Relaxed structures from a DFT study of SiH2Cl2 adsorbed on Co/Si-terminated CoSi(100) precovered with 3.2 Me-amd per nm²

They can include metastable forms and reference structures, such as a clean host or a free molecule. Learned potentials proposed many of the starting structures, and made any amorphous part.

A slab (C20Cl2Co64H47N10Si65), relaxed in rev-vdW-DF2 with the first 64 atoms held:
208
Lattice="12.4992 0 0 0 12.4992 0 0 0 27.5" pbc="T T F"
Co 0 2.219 6
Co 6.25 2.219 6
Co 3.125 5.344 6
Co 9.374 5.344 6
Co 0 8.469 6
Co 6.25 8.469 6
Co 3.125 11.594 6
Co 9.374 11.594 6
Si 0.983 0 6.055
Si 7.232 0 6.055
Si 4.107 3.125 6.055
Si 10.357 3.125 6.055
Si 0.983 6.25 6.055
Si 7.232 6.25 6.055
Si 4.107 9.374 6.055
Si 10.357 9.374 6.055
Si 4.687 0.58 6.874
Si 10.937 0.58 6.874
Co 2.468 1.562 6.929
Co 8.718 1.562 6.929
Si 1.562 3.704 6.874
Si 7.812 3.704 6.874
Co 5.593 4.687 6.929
Co 11.842 4.687 6.929
Si 4.687 6.829 6.874
Si 10.937 6.829 6.874
Co 2.468 7.812 6.929
Co 8.718 7.812 6.929
Si 1.562 9.954 6.874
Si 7.812 9.954 6.874
Co 5.593 10.937 6.929
Co 11.842 10.937 6.929
Co 4.687 2.468 8.21
Co 10.937 2.468 8.21
Co 1.562 5.593 8.21
Co 7.812 5.593 8.21
Co 4.687 8.718 8.21
Co 10.937 8.718 8.21
Co 1.562 11.842 8.21
Co 7.812 11.842 8.21
Si 0.58 1.562 8.264
Si 6.829 1.562 8.264
Si 3.704 4.687 8.264
Si 9.954 4.687 8.264
Si 0.58 7.812 8.264
Si 6.829 7.812 8.264
Si 3.704 10.937 8.264
Si 9.954 10.937 8.264
Co 5.344 0 9.138
Co 11.594 0 9.138
Si 3.125 0.983 9.084
Si 9.374 0.983 9.084
Co 2.219 3.125 9.138
Co 8.469 3.125 9.138
Si 0 4.107 9.084
Si 6.25 4.107 9.084
Co 5.344 6.25 9.138
Co 11.594 6.25 9.138
Si 3.125 7.232 9.084
Si 9.374 7.232 9.084
Co 2.219 9.374 9.138
Co 8.469 9.374 9.138
Si 0 10.357 9.084
Si 6.25 10.357 9.084
Co 0.015 2.224 10.423
Co 6.273 2.217 10.418
Co 3.137 5.334 10.417
Co 9.389 5.344 10.427
Co 0.01 8.472 10.424
Co 6.265 8.475 10.423
Co 3.141 11.605 10.418
Co 9.395 11.607 10.422
Si 4.11 3.105 10.485
Si 10.357 3.112 10.494
Si 0.978 6.244 10.473
Si 7.241 6.243 10.49
Si 4.109 9.38 10.483
Si 10.359 9.372 10.499
Si 0.982 12.492 10.496
Si 7.238 12.497 10.5
Si 4.707 0.559 11.319
Si 10.96 0.556 11.335
Si 1.596 3.678 11.312
Si 7.837 3.692 11.329
Co 5.607 4.656 11.284
Co 11.839 4.676 11.327
Si 4.694 6.81 11.292
Si 10.953 6.805 11.336
Co 2.479 7.766 11.291
Co 8.74 7.764 11.327
Si 1.561 9.919 11.297
Si 7.817 9.939 11.285
Co 5.607 10.917 11.347
Co 2.482 1.531 11.355
Co 8.735 1.542 11.357
Co 11.855 10.915 11.351
Co 4.726 2.467 12.595
Co 10.967 2.46 12.61
Co 1.596 5.606 12.573
Co 7.859 5.625 12.613
Co 4.725 8.716 12.57
Co 10.97 8.706 12.596
Co 1.607 11.796 12.582
Co 7.861 11.822 12.596
Si 0.611 1.515 12.8
Si 6.855 1.532 12.79
Si 3.72 4.662 12.787
Si 9.948 4.659 12.819
Si 0.576 7.784 12.829
Si 6.848 7.811 12.822
Si 3.735 10.925 12.818
Si 10.001 10.937 12.842
Co 8.479 9.333 13.331
Si 0.108 4.002 13.4
Si 6.308 4.075 13.42
Co 5.328 6.19 13.406
Si 3.214 7.17 13.443
Co 2.246 9.284 13.365
Co 2.252 3.037 13.504
Co 8.464 3.026 13.527
Co 5.399 12.416 13.468
Co 11.658 12.405 13.504
Si 3.184 0.876 13.589
Si 9.445 0.896 13.622
Co 11.611 6.087 13.552
Si 9.51 7.21 13.617
Si 0.091 10.275 13.635
Si 6.318 10.275 13.611
N 2.744 0.717 15.4
N 9.043 0.709 15.434
H 11.437 2.024 15.431
N 2.605 3.017 15.435
H 5.58 8.093 15.413
N 5.859 10.168 15.418
H 3.057 11.154 15.38
H 9.497 11.168 15.408
N 5.647 12.457 15.401
N 11.905 12.484 15.433
N 8.578 2.966 15.467
H 2.97 5.079 15.505
N 11.501 6.134 15.479
N 9.439 7.154 15.466
H 0.297 8.191 15.549
H 7.842 8.474 15.468
N 12.357 10.22 15.48
H 4.906 1.899 15.61
H 8.293 5.025 15.594
H 1.032 5.765 15.636
H 6.638 1.775 15.688
C 5.717 1.276 16.005
C 11.845 1.273 16.12
C 8.75 1.829 16.128
C 2.662 1.868 16.099
C 10.459 6.587 16.148
C 5.408 8.951 16.078
C 5.773 11.346 16.098
C 12.153 11.39 16.135
C 2.77 11.941 16.093
C 9.086 11.916 16.101
C 8.207 4.144 16.237
C 3.006 4.209 16.17
C 0.13 5.616 16.237
C 8.389 7.849 16.192
C 0.253 9.043 16.237
H 4.317 8.984 16.261
H 0.353 1.61 16.408
H 0.03 4.527 16.419
H 8.077 11.579 16.377
H 4.052 4.125 16.528
H 1.779 11.683 16.475
H 7.15 4.086 16.577
H 7.664 7.155 16.656
H 1.252 9.157 16.7
H 3.48 11.934 16.929
H 11.215 1.256 17.024
H 2.362 4.413 17.044
H 8.794 8.522 16.968
H 5.92 8.762 17.037
H 12.027 8.805 17.032
H 9.717 11.928 17.002
H 5.669 1.273 17.105
H 8.846 4.283 17.125
H 0.273 6.127 17.204
C 8.601 1.789 17.631
C 2.682 1.851 17.609
C 5.824 11.269 17.608
C 12.2 11.363 17.648
C 10.374 6.476 17.654
H 7.707 2.344 17.947
H 6.711 10.702 17.932
H 8.521 0.767 18.013
H 2.351 0.886 18.009
H 3.7 2.043 17.99
H 2.029 2.634 18.015
H 10.816 5.532 17.998
H 9.335 6.513 17.997
H 4.946 10.729 17.997
H 0.598 10.844 18.016
H 11.333 10.804 18.04
H 9.467 2.269 18.117
H 5.855 12.252 18.086
H 12.186 12.367 18.083
H 10.921 7.294 18.155
Cl 3.113 7.245 18.279
H 4.071 4.685 19.239
Si 3.167 5.765 19.698
Cl 1.284 4.967 19.963
H 3.588 6.362 20.988
